Simulation summary

- LaMn2O5 (Pbam): r2SCAN+U and HSE06 ε(0) 14.7
- orthorhombic AlAgTeSe (I2_12_12_1, No. 24): r2SCAN and r2SCAN+rVV10 ε(0) 9.1
- monoclinic W6PCl17 (C2, No. 5): r2SCAN+U+rVV10 and PBEsol+U ε(0) 6.2
- Be2Sn2AsP3 (C2): r2SCAN ε(0) 12.1
- tetragonal ZnCa2N2 (I4/mmm, No. 139): r2SCAN ε(0) 14.0
- tetragonal Sr3BaSb2O (I4mm, No. 107): r2SCAN and r2SCAN+rVV10 ε(0) 17.2
- orthorhombic WCaBa2N4 (Fddd, No. 70): r2SCAN ε(0) 23.8
- tetragonal TlF (P4/nmm, No. 129): r2SCAN and r2SCAN+rVV10 ε(0) 26.1